Computed values

TaPdCu (P-6m2) | HSE06 | bulk modulus B_0 201 GPa
KAlO₂ (I-42d) | r2SCAN | highest Γ-point phonon frequency of the simulation cell 862.7 cm⁻¹
InGe₂NbO₈ (I-4m2) | r2SCAN | lowest optical phonon frequency at Γ (imaginary shown as negative) 106.3 cm⁻¹ | Tr(κ_L)/3 at room temperature 8.606 W/mK | phonon thermal conductivity κ_ph in the plane normal to c at room temperature 9.040 W/mK | c-axis phonon thermal conductivity κ_ph at room temperature 7.738 W/mK | mean phonon thermal conductivity κ_ph at room temperature, excluding phonon-isotope scattering 8.656 W/mK
Ga₄Al₃PAs₆ (R3m), +3% [0001] uniaxial strain, lateral dimensions fixed | SevenNet-0 (machine-learned potential) | elastic strain energy 7.119 meV/atom | uniaxial stress σ (positive in tension) 3.218 GPa
Ag₂HgZrS₂TeSe (P1) | PBEsol (remark: doubtful) | reciprocal of the direction-averaged inverse hole effective mass 0.636 mₑ
Sn₃S₄Se₂ (C2/m) | LDA | E_form -0.43 eV per atom
chalcopyrite ZnGeAs₂, -2% uniaxial deformation along [100] | HSE06 | lowest optical phonon frequency at Γ (imaginary shown as negative) 73.23 cm⁻¹
TaWPd₆ (Cmmm) | r2SCAN | E_form -0.25 eV per atom
Mg₂Hf₂Pd (I4/mmm) | HISS | V/N 20.5 Å³ per atom
ordered MnRu₂Al₁.₅In₁.₅ (I4/mmm) | HSE06 | density of states N(E) averaged over approximately E_F ± 0.4 eV 0.282 states/eV per atom | spin polarization near the Fermi level -27.86 % | maximum atom-resolved spin moment 4.313 μ_B
CuIrGeS₄ (Imma) | r2SCAN | a 6.984 angstrom | lattice constant b 7.114 angstrom | cell length c 9.803 angstrom | density 6.227 g cm⁻³ | mean NN distance 2.319 angstrom
Mg₂Sc₂Si₂O (I4/mmm) | PBEsol | bulk modulus B_0 87 GPa
Sc₂CS (R3m), +2% (0001) biaxial strain, out-of-plane dimension fixed | PBEsol (remark: doubtful: the gap is so narrow that the bands may be crossed or inverted) | computed minimum direct band gap 0.556 eV
InNbO4 (P2/c) | HSE06 | computed band gap E_g 4.86 eV
Mg4SnSiO8 (P3m1) | LDA | E_form -2.88 eV per atom
CsK4CuO2Se (P4/mmm), +1.5% uniaxial strain along [001] | HISS | computed band gap E_g 3.07 eV
HfZrRuZn (I4/mmm), lattice fixed to that of HfNbRuZn | HISS | density of states N(E) averaged over approximately E_F ± 0.2 eV 0.178 states/eV per atom
RbMg4Sb3 (P4/mmm) | PBEsol (remark: doubtful) | mean electronic dielectric constant ε_∞ 9.207 | static refractive index n(0) averaged over directions 3.034
Rh5Ni (P4/mmm), +1% uniaxial strain along [001] | r2SCAN (remark: without LO-TO splitting) | highest phonon wavenumber at q = 0 (without LO–TO splitting) 250 cm⁻¹
WIn₂AsO₈ (Cmmm) | TPSS | density of states N(E) averaged over approximately E_F ± 0.4 eV 0.115 states/eV per atom
MnInGaTe4 (I-4) | PBEsol+DMFT (remark: not the ground state) | highest long-lived on-site d-electron moment in the paramagnetic (PM) phase 4.760 μ_B | largest instantaneous d-electron local moment 4.786 μ_B
CsTaOBr₃Cl (P1) | r2SCAN (remark: doubtful) | m_e* 1.83 mₑ
Sr₂Ir₃Rh (R-3m) | r2SCAN | product of resistivity and electron mean free path along the c direction 18.41 10⁻¹⁶ Ω m²
ZnAgCl₃ (P-31m) | r2SCAN (remark: without LO-TO splitting) | highest phonon wavenumber at q = 0 (without LO–TO splitting) 270 cm⁻¹
ordered InOI₀.₇₅Br₀.₂₅ (Cm) | LDA | computed band gap E_g 0.75 eV
YSeF (P4/nmm) | PBEsol | bulk modulus B_0 102 GPa
CuHg₂AlTe₄ (Cm) | MACE-MPA-0 (machine-learned potential) | G_VRH 15.17 GPa | E_VRH 40.17 GPa | Hill-averaged Poisson ratio 0.325 | v_L (polycrystal) 3.026 km s⁻¹ | shear sound speed (polycrystalline) 1.542 km s⁻¹ | Θ_D (elastic) 161.0 K
ZrCdGa₂ (P4/mmm) | LDA | density of states N(E) averaged over approximately E_F ± 0.2 eV 0.289 states/eV per atom | Fermi velocity averaged over the Fermi surface 7.878 10⁵ m/s
Cu₂GeS₃ (Cmc2₁) | PET-MAD-S 1.6 (machine-learned potential) (remark: without LO-TO splitting) | highest phonon wavenumber at q = 0 (without LO–TO splitting) 396 cm⁻¹
TiBiTe₂ (P-6m2) | r2SCAN | net spin moment 0.20 μB per atom
SrVNiAs₂ (I-4m2) | PBEsol+SOC | net spin moment 0.20 μB per atom
ZrCo₂P₂ (P-3m1), at 3 GPa | r2SCAN+rVV10 | V/N 13.6 Å³ per atom